Simulation summary

r2SCAN molecular dynamics predicts that one impact of a neutral 15 eV He atom on bare W(100) (incident along the normal, on a line that passes 1.87 Å from W at the top and 1.94 Å from W at the top, slab at 0 K, depths below the host's highest atom, negative above it) (remark: one trajectory, not a mean) has a net potential-energy increase ΔEp after 0.5 fs of 0.09 eV, a net potential-energy increase ΔEp after 2.9 fs of 0.29 eV, a net potential-energy increase ΔEp after 5.4 fs of 0.82 eV, a net potential-energy increase ΔEp after 7.9 fs of 1.94 eV, a net potential-energy increase ΔEp after 10.6 fs of 3.90 eV and a net potential-energy increase ΔEp after 13.6 fs of 9.36 eV.

r2SCAN molecular dynamics gives one impact of a neutral 15 eV Ar atom on Br-terminated Si(100)-(2×1) (one Br per dimer atom) (incident along the normal, on a line that passes 0.93 Å from Br 2.1 Å above the top and 0.70 Å from Si at the top, slab at 0 K, depths below the host's highest atom, negative above it) (remark: one trajectory, not a mean) a net potential-energy increase ΔEp after 1.3 fs of -0.01 eV, a net potential-energy increase ΔEp after 8.9 fs of 0.04 eV, a net potential-energy increase ΔEp after 16.6 fs of 0.67 eV, a net potential-energy increase ΔEp after 24.8 fs of 4.32 eV, a net potential-energy increase ΔEp after 33.1 fs of 8.44 eV and a net potential-energy increase ΔEp after 37.8 fs of 6.11 eV.

r2SCAN molecular dynamics gives the recoil ejection of Ge from the surface of bare Ge(100)-p(2×2) surface with asymmetric dimers (kick along the outward normal to the Ge atom, which has 4 Ge-Ge bonds to the surface and lies 1.62 Å below the highest atom, 1.28 nm² cell at 0 K, one trajectory after a recoil of 9.06 eV) a net potential-energy increase ΔEp after 102.8 fs of 5.49 eV, a net potential-energy increase ΔEp after 125.41 fs of 6.22 eV, a net potential-energy increase ΔEp after 152.13 fs of 6.81 eV, a net potential-energy increase ΔEp after 189.4 fs of 7.30 eV and a net potential-energy increase ΔEp after 237.26 fs of 7.54 eV.

r2SCAN molecular dynamics predicts that one impact of a neutral 25 eV He atom on monoclinic-phase HfO2(-111) without adsorbates (incident along the normal, aimed at a point 0.1 Å from the highest Hf atom, on a line that passes 1.69 Å from O at the top and 0.10 Å from Hf 0.9 Å below the top, slab at 0 K, depths below the host's highest atom, negative above it) (remark: one trajectory, not a mean) has a net potential-energy increase ΔEp after 13.4 fs of 0.30 eV, a net potential-energy increase ΔEp after 15.4 fs of 0.15 eV, a net potential-energy increase ΔEp after 17.3 fs of 0.19 eV and a net potential-energy increase ΔEp after 57.4 fs of 1.35 eV.

r2SCAN molecular dynamics gives one impact of a neutral 4 eV Xe atom on bare Pt(111) (incident at 45° from the normal, on a line that passes 1.59 Å from Pt at the top and 1.69 Å from Pt at the top, slab at 0 K, depths below the host's highest atom, negative above it) (remark: one trajectory, not a mean) a net potential-energy increase ΔEp after 1.3 fs of -0.07 eV, a net potential-energy increase ΔEp after 27.2 fs of -0.10 eV, a net potential-energy increase ΔEp after 53.6 fs of -0.11 eV, a net potential-energy increase ΔEp after 80.2 fs of 0.02 eV, a net potential-energy increase ΔEp after 107.7 fs of 0.48 eV and a net potential-energy increase ΔEp after 137.3 fs of 1.44 eV.

r2SCAN molecular dynamics gives one impact of a neutral 25 eV F atom on pristine Cu(111) (0° off normal, aimed 0.1 Å from the uppermost Cu, initial line of flight 0.10 Å from top Cu and 1.36 Å from Cu at depth 2.1 Å, T_sub = 0 K, depth w.r.t. the uppermost host atom (+ below, − above)) (remark: the pseudopotentials make the closest collision's repulsion too low; one trajectory, not a mean) a net potential-energy increase ΔEp after 62.6 fs of 10.45 eV and a net potential-energy increase ΔEp after 148.6 fs of 9.96 eV.

r2SCAN molecular dynamics gives the recoil ejection of F from the surface of Si0.5Ge0.5(100)-(2×1), with one H on each dimer atom, then modified (added HF: 1.6 per nm²) (kick along the outward normal to the F atom, which has 1 F-Si bond to the surface and lies 0.23 Å below the highest atom, 1.22 nm² cell at 0 K, one trajectory after a recoil of 7.8 eV) a net potential-energy increase ΔEp after 6.25 fs of 1.34 eV, a net potential-energy increase ΔEp after 13.4 fs of 2.93 eV, a net potential-energy increase ΔEp after 20.38 fs of 3.96 eV, a net potential-energy increase ΔEp after 30.88 fs of 5.05 eV, a net potential-energy increase ΔEp after 42.88 fs of 5.84 eV and a net potential-energy increase ΔEp after 56.38 fs of 6.27 eV.

r2SCAN molecular dynamics predicts that the recoil ejection of O from the surface of bare NiO(100) surface (1.38 nm² slab at 0 K, outermost O with 5 bonds to substrate Ni, launched at 7.579 eV along the outward normal, single run) has a net potential-energy increase ΔEp after 5.72 fs of 0.60 eV, a net potential-energy increase ΔEp after 11.86 fs of 1.98 eV, a net potential-energy increase ΔEp after 17.73 fs of 3.51 eV, a net potential-energy increase ΔEp after 26.56 fs of 5.09 eV, a net potential-energy increase ΔEp after 38.09 fs of 5.90 eV and a net potential-energy increase ΔEp after 49.83 fs of 6.29 eV.

r2SCAN molecular dynamics gives the recoil ejection of As from the surface of bare GaAs(110) surface (kick 25° from the outward normal at a random open azimuth to the As atom, which has 3 As-Ga bonds to the surface and is outermost, 1.35 nm² cell at 0 K, one trajectory after a recoil of 9.215 eV) a net potential-energy increase ΔEp after 123.11 fs of 5.62 eV, a net potential-energy increase ΔEp after 159.6 fs of 6.09 eV and a net potential-energy increase ΔEp after 194.37 fs of 6.36 eV.

r2SCAN molecular dynamics gives the recoil ejection of Al from the surface of bare NiAl(110) surface (kick along the outward normal to the Al atom, which has 6 Al-Ni and 4 Al-Al bonds to the surface and is outermost, 0.92 nm² cell at 0 K, one trajectory after a recoil of 6.623 eV) a net potential-energy increase ΔEp after 72.89 fs of 5.29 eV and a net potential-energy increase ΔEp after 87.97 fs of 5.63 eV.

r2SCAN molecular dynamics gives the recoil ejection of MoO from the surface of monolayer of MoS2, then modified (S replaced by O: 2.9 per nm²) (kick along the outward normal to the group MoO as a whole with ligands that it shared with its neighbours, which has 4 Mo-S, 1 Mo-O and 2 O-Mo bonds to the surface and whose Mo lies 1.66 Å below the highest atom, 1.40 nm² cell at 0 K, one trajectory after a recoil of 19.29 eV) a net potential-energy increase ΔEp after 9.31 fs of 3.39 eV, a net potential-energy increase ΔEp after 20.25 fs of 6.93 eV, a net potential-energy increase ΔEp after 32.72 fs of 8.05 eV, a net potential-energy increase ΔEp after 46.12 fs of 9.11 eV, a net potential-energy increase ΔEp after 60.26 fs of 10.05 eV and a net potential-energy increase ΔEp after 75.11 fs of 11.29 eV.

r2SCAN molecular dynamics gives the recoil ejection of NH from the surface of β-Si3N4(0001) with 6.0 NH2 and 6.0 NH per nm² (kick along the outward normal to the group NH as a whole, which has 2 N-Si bonds to the surface and whose N lies 2.35 Å below the highest atom, 1.50 nm² cell at 0 K, one trajectory after a recoil of 11.26 eV) a net potential-energy increase ΔEp after 71.56 fs of 9.63 eV, a net potential-energy increase ΔEp after 98.56 fs of 8.38 eV and a net potential-energy increase ΔEp after 124.04 fs of 8.03 eV.

r2SCAN molecular dynamics gives the recoil ejection of F from the surface of pristine TiN(100) after an uptake of 8.4 F atoms nm⁻² (PKA: outermost F with 1 F–Ti bond to the surface, E_PKA = 6.553 eV, direction: outward normal, cell: 0.71 nm², temperature: 0 K, one trajectory) a net potential-energy increase ΔEp after 6.92 fs of 1.60 eV, a net potential-energy increase ΔEp after 15.3 fs of 3.32 eV, a net potential-energy increase ΔEp after 24.01 fs of 4.35 eV, a net potential-energy increase ΔEp after 36.91 fs of 5.08 eV and a net potential-energy increase ΔEp after 52.22 fs of 5.40 eV.

r2SCAN molecular dynamics predicts that the recoil ejection of Pd from the surface of pristine Pd(110) (0.86 nm² cell at 0 K, one run after an energy transfer of 5.061 eV knocks the outermost Pd outward along the normal, initially 7 Pd–Pd bonds to the surface) has a net potential-energy increase ΔEp after 17.2 fs of 0.52 eV, a net potential-energy increase ΔEp after 36.91 fs of 1.43 eV, a net potential-energy increase ΔEp after 59.46 fs of 2.32 eV, a net potential-energy increase ΔEp after 81.36 fs of 3.01 eV, a net potential-energy increase ΔEp after 113 fs of 3.69 eV and a net potential-energy increase ΔEp after 148.98 fs of 4.15 eV.

r2SCAN molecular dynamics gives one impact of a neutral 42 eV Ar atom on graphite (0001) (normally incident, aimed 0.70 Å from one top-layer C atom and 0.72 Å from another, substrate temperature 0 K, depths relative to the highest substrate atom, negative above it) (remark: one trajectory, not a mean) a net potential-energy increase ΔEp after 63.3 fs of 29.05 eV, a net potential-energy increase ΔEp after 84.9 fs of 18.85 eV, a net potential-energy increase ΔEp after 97.4 fs of 20.09 eV, a net potential-energy increase ΔEp after 108.5 fs of 21.29 eV, a net potential-energy increase ΔEp after 119.3 fs of 15.57 eV and a net potential-energy increase ΔEp after 130.5 fs of 18.00 eV.

r2SCAN molecular dynamics gives the recoil ejection of SiF from the surface of α-cristobalite SiO2(101) surface with 4.9 F atoms per nm² (SiF launched as a whole with 24.24 eV along the outward normal, its Si having 3 bonds to surface O and lying 1.45 Å below the outermost atom, 1.63 nm² surface cell, T = 0 K, single trajectory) a net potential-energy increase ΔEp after 5.45 fs of 2.92 eV, a net potential-energy increase ΔEp after 11.11 fs of 7.66 eV, a net potential-energy increase ΔEp after 18.4 fs of 12.02 eV, a net potential-energy increase ΔEp after 26.95 fs of 14.78 eV, a net potential-energy increase ΔEp after 37.5 fs of 16.62 eV and a net potential-energy increase ΔEp after 48.12 fs of 16.83 eV.